When Ba2Zn5Ga3 (P-4m2) is calculated with r²SCAN (remark: metallic, and in good metals electrons carry most of the heat), the bulk over shear modulus is 2.04, the longitudinal sound speed is 3.71 km/s, the transverse sound speed is 2.02 km/s, the mean sound speed is 2.25 km/s, the Debye temperature is 240 K and the minimum lattice thermal conductivity is 0.55 W/(m K).
When Mn2TaTe6 (C2/m, No. 12) is calculated with r2SCAN+rVV10 (remark: metallic, and in good metals electrons carry most of the heat), the bulk over shear modulus is 1.99, the longitudinal sound speed is 2.78 km/s, the transverse sound speed is 1.53 km/s, the mean sound speed is 1.70 km/s, the Debye temperature is 168 K and the minimum lattice thermal conductivity is 0.36 W/(m K).
We ran r²SCAN on Mg2TaN3 (C2/m, No. 12) and found that its bulk over shear modulus is 1.34, its longitudinal sound speed is 7.42 km/s, its transverse sound speed is 4.54 km/s, its mean sound speed is 5.01 km/s, its Debye temperature is 684 K and its minimum lattice thermal conductivity is 1.9 W/(m K).
We ran r²SCAN on Ag2Au3In (Cmmm, No. 65) (remark: metallic, and in good metals electrons carry most of the heat) and found that its bulk over shear modulus is 6.73, its longitudinal sound speed is 3.14 km/s, its transverse sound speed is 1.10 km/s, its mean sound speed is 1.26 km/s, its Debye temperature is 142 K and its minimum lattice thermal conductivity is 0.43 W/(m K).
When Cd3Al2Si3O12 garnet is calculated with r²SCAN, the bulk over shear modulus is 1.95, the longitudinal sound speed is 7.53 km/s, the transverse sound speed is 4.16 km/s, the mean sound speed is 4.63 km/s, the Debye temperature is 633 K and the minimum lattice thermal conductivity is 1.9 W/(m K).
We ran r²SCAN on LaZnIn (P6_3/mmc, No. 194) (remark: metallic, and in good metals electrons carry most of the heat) and found that its bulk over shear modulus is 1.40, its longitudinal sound speed is 4.13 km/s, its transverse sound speed is 2.50 km/s, its mean sound speed is 2.76 km/s, its Debye temperature is 277 K and its minimum lattice thermal conductivity is 0.58 W/(m K).
We ran r2SCAN+rVV10 on GaSeS (P1) and found that its bulk over shear modulus is 1.53, its longitudinal sound speed is 3.56 km/s, its transverse sound speed is 2.11 km/s, its mean sound speed is 2.33 km/s, its Debye temperature is 243 K and its minimum lattice thermal conductivity is 0.53 W/(m K).
We ran r²SCAN on Co3RhAs4 (Pm, No. 6) (remark: metallic, and in good metals electrons carry most of the heat) and found that its bulk over shear modulus is 1.99, its longitudinal sound speed is 5.57 km/s, its transverse sound speed is 3.05 km/s, its mean sound speed is 3.40 km/s, its Debye temperature is 422 K and its minimum lattice thermal conductivity is 1.1 W/(m K).
We ran r2SCAN+U on BaFe(BO3)2 (P-1) and found that its bulk over shear modulus is 2.53, its longitudinal sound speed is 5.86 km/s, its transverse sound speed is 2.98 km/s, its mean sound speed is 3.34 km/s, its Debye temperature is 433 K and its minimum lattice thermal conductivity is 1.2 W/(m K).
When Ru6Al5As (Immm, No. 71) is calculated with r²SCAN (remark: metallic, and in good metals electrons carry most of the heat), the bulk over shear modulus is 1.88, the longitudinal sound speed is 6.74 km/s, the transverse sound speed is 3.76 km/s, the mean sound speed is 4.19 km/s, the Debye temperature is 526 K and the minimum lattice thermal conductivity is 1.4 W/(m K).
We ran r²SCAN on K4Si23 (Pm-3n) (remark: metallic, and in good metals electrons carry most of the heat) and found that its bulk over shear modulus is 1.34, its longitudinal sound speed is 8.10 km/s, its transverse sound speed is 4.96 km/s, its mean sound speed is 5.47 km/s, its Debye temperature is 598 K and its minimum lattice thermal conductivity is 1.4 W/(m K). In experiments on it, the Debye temperature is 577 K (type-I clathrate).
When Ba2AuScO6 (Fm-3m, No. 225) is calculated with r²SCAN, the bulk over shear modulus is 1.69, the longitudinal sound speed is 6.04 km/s, the transverse sound speed is 3.47 km/s, the mean sound speed is 3.86 km/s, the Debye temperature is 480 K and the minimum lattice thermal conductivity is 1.3 W/(m K).